HSE06 gives antisite B on the N sublattice complexed with O at the N position in h-boron nitride (at the measured lattice, charge 0, spin 1/2, about C1 symmetry, nucleus: B with 2 N at 1.44 to 1.46 Å and 1 B at 1.57 Å, 1.57 Å from the atom with the most spin) (remark: in a test radical the isotropic part was over 25% off the all-electron value) an isotropic hyperfine parameter a for ¹¹B of -14.9 MHz and an A_dip(¹¹B) (A∥ = A_iso + 2A_dip) of 4.46 MHz.